Simulation summary

Task: estimate the HSE result for interstitial Ni in wurtzite GaN [P63mc] (charge +1, spin 1/2, about Cs symmetry, nucleus: Ga with 4 N at 1.93 to 1.95 Å, 3.84 Å from the atom with the most spin) (remark: the isotropic part lacks core polarization).
Answer: A_iso(⁶⁹Ga) -13.0 MHz and b(⁶⁹Ga) (axial hf term, A∥ = a + 2b) -0.46 MHz

Q: What does r2SCAN on HSE06 geometries give for a vacancy on the gallium sublattice in beta-Ga2O3 [C2/m] (charge +1, spin 1, on the Ga site with 4 O at a mean 1.84 Å, about C1 symmetry, nucleus: Ga with 6 O at 1.91 to 2.08 Å, 1.99 Å from the atom with the most spin) (remark: a lower, rearranged state exists; the state is in doubt; the isotropic part lacks core polarization; in a test radical the isotropic part was over 25% off the all-electron value)?
A: The A_iso(⁶⁹Ga) is -41.5 MHz and the b(⁶⁹Ga) (axial hf term, A∥ = a + 2b) is -0.47 MHz.